Computed values

With SOGGA, we obtain for the (100) surface of Y3CTe in Cmcm (7.6 Å film) a vacuum work function of 3.0 eV.